Computed values

formula, symmetry, system, method, remark, result
bare alpha-Al2O3(0001), -, "etch step CH3Cl(g) → CH3 (on 1 O) + Cl (on 1 Al), with the surface's O-Al and O-Al formed (CH3Cl breaking its C-Cl bond), 1.37 nm² surface cell", r²SCAN+rVV10, not checked against measurements, "adsorption energy E_ads prior to reaction, with negative values for exothermic adsorption -0.96 eV; energy of the product relative to the separated reactants -1.88 eV"
V_N–F pair near the Si3N4/GaN heterointerface on the polar faces, -, "1.4 Å deep in a-Si3N4 on N-face GaN (000-1), interface 2", HSE06 hybrid DFT, one site in one model; this method missed its lab check, +2/0 CTL relative to the GaN VBM 1.83 eV
silicon (100) surface in the 2×1 reconstruction with one fluorine atom at each end of every dimer, -, "etch step (*Si)2(*SiF)Si• + SF4(g) → (*Si)2(*SiF)SiF + SF3(g) (the dangling bond taking F from SF4), 1.18 nm² surface cell", RPBE//r²SCAN+rVV10, not checked against measurements, adsorption energy ΔE_ads of the unreacted species (more negative = more strongly bound) 0.30 eV; ΔE_rxn from isolated reactants to adsorbed products (before desorption) -1.47 eV
metathesis reaction Rh(CH3)F5 + Al(CH3)3 → Rh(CH3)2F4 + Al(CH3)2F in the gas phase, -, -, ωB97X-D3(BJ), "a species has a lower, rearranged form; a species is a high-lying quartet, not what would really form", entropy of reaction at 298 K and 1 bar -15.4 J/(mol K); zero-point energy difference (products minus reactants) 8.1 kJ/mol
N2H4 adsorbed on bare Al(111), -, "coverage 0.91 per nm², intact", r²SCAN+rVV10, -, adsorption-induced work function change -0.42 eV
SiOC(CH3)(CHC(CH3)(O))* → acac* + Si* on the Rh(100) surface, -, acac: acetylacetonate, optB88-vdW//rev-vdW-DF2, not checked against measurements, ΔE of reaction with adsorbates at infinite separation -0.12 eV
the gas-phase protolysis GeCl4 + HBr → GeBrCl3 + HCl, -, -, r²SCAN-D4//ωB97X-D3(BJ), -, enthalpy of reaction at 298 K -6.0 kJ/mol
bare Ir(111), -, "ordered monolayer of the carboxylic acid C8H8O2 (R-COOH → RCOO* + ½ H2, R = benzyl), 5.24 molecules per nm², 2 per cell", rev-vdW-DF2, this kind of calculation missed its lab check; such tilts were far too large, average tail tilt angle from the surface normal 37.5 degrees
"NbOI2-type TaOBrI monolayer, Br/I bridge-ordered, metals dimerized across Br", -, "undisplaced configuration, lattice relaxed independently", DFT-LDA, not checked against measurements; it has no polar well, total energy with respect to the polar structure 0.0 meV per 8-atom cell
gas-phase formation of Mo(OH)3F3 and HF from Mo(OH)2F4 and H2O by protonolysis, -, -, ωB97M-V//ωB97X-D3(BJ), -, Eckart tunneling correction factor for the highest transition state at 100 °C 1.1; Eckart tunneling correction factor for the highest transition state at 200 °C 1.1; Eckart tunneling correction factor for the highest transition state at 300 °C 1.1; Eckart tunneling correction factor for the highest transition state at 400 °C 1
amorphous InGaZnO_x (In/Ga/Zn molar ratio 4/2/3), -, hydroxyl's O at interstitial H (charge +1), r²SCAN with half a core hole, such values missed their lab check; a learned potential made the glass; some sites aren't minima in HSE06; some sites include a lasting rearrangement of the glass, "centre of gravity of the oxygen K-edge absorption spectrum over 528–548 eV, with 1 eV broadening and calibration to the measured peak of ZnO, averaged across 24 sites 540.00 eV; centroid energy Ec of the O K-edge X-ray absorption spectrum (integration window 528–548 eV, 1 eV broadening, measured ZnO peak as energy calibrant, smallest value for 24 sites) 539.55 eV; centre of gravity of the oxygen K-edge X-ray absorption from 528 to 548 eV, with 1 eV broadening and the energy scale set by the measured ZnO peak, largest of 24 site values 540.37 eV; 1σ width of the distribution of O K-edge spectral centroids over 24 absorbing sites 0.21 eV; O K-edge XAS centroid (528–548 eV, 1 eV broadening, calibrated to the measured ZnO peak), averaged over the 6 sites bonded to 2 In and 1 Zn 540.08 eV"
ordered Mg0.125Zn0.875Se, F-43m, "tantalum interstitial (Ta_{i}), ordered phase of the alloy, optimal growth conditions for incorporation, Ta chemical potential -0.06 eV relative to its elemental reference", r²SCAN with HSE06 band edges, a lower state may be missing; not checked against measurements, formation energy at the VBM for charge state +2 1.01 eV; formation energy at the VBM for charge state +1 2.98 eV; formation energy at the VBM for charge state -1 8.06 eV; formation energy (EF = Eg/2) 3.51 eV
amorphous In-Ga oxide (In:Ga = 1:2), -, "Ga atom (bonded to 4 O at 1.82 to 1.92 Å) (the higher in coupling of 2 such), defect-free, quenched sample 6", r2SCAN meta-GGA, such values missed their lab check; a learned potential made the glass, ⁷¹Ga quadrupole coupling constant (C_Q) 22.2 MHz; EFG tensor asymmetry 0.36
NbN, P-6m2, "Cl trapped at a vacancy of Nb, Cl next to 6 N and 8 Nb, including the vacancy's formation, Cl taken from HCl with release of H2, removed Nb referred to the pure element", r²SCAN+rVV10 on rescaled r²SCAN geometries, not checked against measurements, solution energy E_sol excluding zero-point energy 7.73 eV; E_sol incl. r2SCAN ZPE 7.73 eV
yttrium aluminum garnet (Y3Al5O12), -, iron dopant on an yttrium site (FeY), r²SCAN with HSE06 band edges, this method missed its lab check on levels, "E_ZPL (hole capture, initial charge -1) 3.45 eV; E_rel (h⁺ capture at q = -1) 0.94 eV; mean phonon energy ħω for hole capture at q = -1 64 meV; S (Huang–Rhys, lower bound) for h⁺ capture at q = -1 14.7; classical barrier for nonradiative hole capture in charge state -1 1.66 eV; luminescence band width at room temperature for capture of a hole by the defect with charge -1 0.63 eV"
ordered Ga0.25Al0.75P, P-43m, "platinum dopant on an aluminum site (PtAl), chemically ordered alloy", r²SCAN with HSE06 band edges, "spin-orbit coupling matters here, and is left out; less sure for a partly filled d or f shell", (0/1+) donor level above the valence band 0.74 eV; (0/1+) donor level below the conduction band 1.56 eV; (1−/0) acceptor level above the valence band 1.28 eV; (1−/0) acceptor level below the conduction band 1.03 eV
the gas-phase ligand exchange MoBr4 + SiH2I2 → MoBr3I + SiH2BrI, -, -, PBE0-D3(BJ)//ωB97X-D3(BJ), not checked against measurements, "TS enthalpy relative to isolated reactants (triplet surface, T = 298 K) 52.0 kJ/mol"
polar orthorhombic HfO2 (space group 29) with cation-site Gd at 6.25% and compensating O vacancies on 1.56% of the O sublattice, -, "(111)-oriented film at +1% epitaxial strain, biaxial, one Hf30Gd2O63 special quasirandom structure, uniform switching in which polar layers become spacers and vice versa", HSE06 on r²SCAN+rVV10 geometries, another path to the same state is lower; 4f levels left out, calculated bandgap energy (at the transition state) 5.11 eV
molybdenum replacing one silicon atom 2.8 Å beneath the C54-phase TiSi2(131) surface terminated by silicon and titanium, -, axis convention a < b < c, rev-vdW-DF2, -, vertical offset of Mo above the highest atoms of the clean substrate -3.00 Å; Mo offset from the lattice site 0.28 Å; minimum Mo–Si interatomic distance 2.59 Å; minimum Mo–Ti interatomic distance 2.59 Å; QTAIM charge of Mo -0.19 e; maximum host-atom displacement 0.22 Å
product complex of the gas-phase abstraction SiH(N(CH3)2)3 + F → SiH(N(CH2)(CH3))(N(CH3)2)2 + HF, -, 2S+1 = 2, ωB97M-V//ωB97X-D3(BJ), not checked against measurements, H − H(separated reactants) at 298 K -216.6 kJ/mol
GaAlAs2 (P-4m2) with Mg on 6.25% of the Al sites (6.8×10²⁰ cm⁻³), -, "ordered alloy, periodic array of neutral dopants, at the undoped r2SCAN lattice, no spin-orbit coupling", HSE06 on r²SCAN geometries, this method missed its lab check, "calculated shift in band-gap energy when the undoped host is given as many holes, balanced by a uniform negative background charge -0.014 eV; optical gap widening in a charged cell of the undoped host with as many holes and a uniform negative background 0.247 eV; optical mass of the pristine host at the same hole density with compensating jellium 0.468 mₑ; unscreened plasmon energy of the undoped host at matched hole density in a homogeneous neutralizing background 1.42 eV"
alpha-aluminium trifluoride, -, scandium dopant on an aluminum site (ScAl), r2SCAN meta-GGA, -, nearest-neighbor Sc-F distance (charge state 0) 1.99 Å; off-center displacement of Sc (charge state 0) 0.00 Å; nearest-neighbor Sc-F distance (charge state -1) 2.07 Å; off-center displacement of Sc (charge state -1) 0.00 Å
•Si≡N3 defect near the interface of Si3N4 on polar-face Al0.25Ga0.75N, -, "1.0 Å into the amorphous Si3N4 from interface 2, the N face, (000-1), of Al0.25Ga0.75N against Si3N4, total charge 0, reaction: Si-H + HF → Si-F + H2", HISS, one path at one site in one model; not checked against measurements, activation energy of the forward reaction 2.06 eV; reverse barrier 1.96 eV; reaction energy 0.10 eV
gas-phase ligand transfer Ir(acac)(CO)2 + AlH(CH3)2 -> IrH(CO)2 + Al(acac)(CH3)2, -, acac: acetylacetonate, r²SCAN-D4//ωB97X-D3(BJ), not checked against measurements; a lower saddle may exist, 298 K enthalpy of the transition structure for elementary step 1 of 2 on the singlet PES relative to infinitely separated reactants -59.8 kJ/mol